Simulation summary

Formula  System  Theory  Remark  Result
O-deficient site (V_O) with 2 F added, close to the a-SiO2/a-InGaZnO4 interface  1.6 Å from interface 1 on the amorphous SiO2 side  HISS  one site in one model; not checked against measurements  reaction energy of passivation with F2 as the atomic reservoir, EF at midgap of amorphous InGaZnO4 (negative if exothermic) -5.02 eV; passivation reaction energy (negative if exothermic) from 2 HF, releasing H2, Fermi level at mid-gap of amorphous InGaZnO4 1.06 eV
Ga dangling bond (backed by two As and one O) with added F near the interface of Al2O3 on cation-terminated In0.5Ga0.5As(001)  within In0.5Ga0.5As at 0.3 Å from interface 2, formed by Al2O3 and the lower In0.5Ga0.5As(001) surface ending in a cation plane  r2SCAN  one site in one model; the site was built around H, so may be tight; a lower structure may be missing; the passivant also bonds to other atoms; not checked against measurements  ΔE_rxn for passivation at EF = (EC + EV)/2 of In0.5Ga0.5As (molecular F2 reservoir, negative = exothermic) -3.96 eV; passivation reaction energy (negative if exothermic) from HF, releasing 1/2 H2 (Fermi level at mid-gap of In0.5Ga0.5As) -1.14 eV
regular Si-Si bond with added F near the interface of Si4O5N2 on Si(001)  1.0 angstroms inside the silicon from interface 1  HISS  one site in one model; not checked against measurements  ΔE_pass (molecular F2 reference, EF at Si midgap, negative if exothermic) -3.88 eV; reaction energy for passivation by HF with release of 1/2 H2 (EF at Si mid-gap, negative = exothermic) -0.84 eV
a Si dangling bond (backed by two Si and one O) with added F near the interface of HfO2/SiO2 on Si(001) (model 2)  0.6 Å into the Si from interface 4, the lower (001) face of Si against SiO2  r2SCAN  one site in one model; the site was built around H, so may be tight; a lower structure may be missing; not checked against measurements  ΔE_pass (molecular F2 reference, EF at Si midgap, negative if exothermic) -5.46 eV; reaction energy for passivation by HF with release of 1/2 H2 (EF at Si mid-gap, negative = exothermic) -2.64 eV
triply Si-backbonded Si dangling-bond defect with additional F close to where Al2O3 meets the (001) face of silicon  interface 2 (lower Si(001) face in contact with Al2O3), 0.6 Å into the Si  r2SCAN  one site in one model; the site was built around H, so may be tight; a lower structure may be missing; not checked against measurements  ΔE_pass (molecular F2 reference, EF at Si midgap, negative if exothermic) -5.05 eV; reaction energy for passivation by HF with release of 1/2 H2 (EF at Si mid-gap, negative = exothermic) -2.23 eV
O-deficient site (V_O) with 2 F added, close to the a-HfO2/a-InGaZnO4 interface  2.4 Å from interface 1 on the amorphous InGaZnO4 side  r2SCAN  one site in one model; includes a wider rearrangement of the stack; a lower structure may be missing; not checked against measurements  reaction energy of passivation with F2 as the atomic reservoir, EF at midgap of amorphous InGaZnO4 (negative if exothermic) -5.33 eV; passivation reaction energy (negative if exothermic) from 2 HF, releasing H2, Fermi level at mid-gap of amorphous InGaZnO4 0.30 eV
O vacancy with added 2 F near the interface of orthorhombic Hf0.5Zr0.5O2(100) on amorphous SiO2  d = 0.7 Å from interface 1, in the o-Hf0.5Zr0.5O2 region  HISS  one site in one model; not checked against measurements  passivation reaction energy (negative if exothermic) exchanging atoms with F2 molecules (Fermi level at mid-gap of orthorhombic Hf0.5Zr0.5O2) -6.34 eV; passivation reaction energy (negative if exothermic) from 2 HF, releasing H2 (Fermi level at mid-gap of orthorhombic Hf0.5Zr0.5O2) -0.26 eV
O-deficient site (V_O) with 2 F added, close to the a-Al2O3/a-In3GaZn2O8 interface  0.4 Å from interface 2 on the amorphous Al2O3 side  r2SCAN  one site in one model; a nearby site is lower; a lower state of another sort isn't counted; includes a wider rearrangement of the stack; a lower structure may be missing; not checked against measurements  reaction energy of passivation with F2 as the atomic reservoir, EF at midgap of amorphous In3GaZn2O8 (negative if exothermic) -6.85 eV; passivation reaction energy (negative if exothermic) from 2 HF, releasing H2, Fermi level at mid-gap of amorphous In3GaZn2O8 -1.22 eV
missing O atom with F added, near the boundary of amorphous Al2O3 on amorphous InGaZnO4  0.6 Å from interface 1 on the amorphous Al2O3 side  r2SCAN  one site in one model; a lower structure may be missing; not checked against measurements  reaction energy of passivation with F2 as the atomic reservoir, EF at midgap of amorphous InGaZnO4 (negative if exothermic) -3.09 eV; ΔE of the reaction defect + HF → passivated defect + 1/2 H2 at EF = midgap of amorphous InGaZnO4 (ΔE < 0 exothermic) -0.27 eV
missing O atom with F added, near the boundary of amorphous HfO2 on amorphous InGaZn4O7  6.7 Å from interface 1 on the amorphous InGaZn4O7 side  HSE06  one site in one model; a lower structure may be missing; not checked against measurements  reaction energy of passivation with F2 as the atomic reservoir, EF at midgap of amorphous InGaZn4O7 (negative if exothermic) -2.27 eV; ΔE of the reaction defect + HF → passivated defect + 1/2 H2 at EF = midgap of amorphous InGaZn4O7 (ΔE < 0 exothermic) 0.64 eV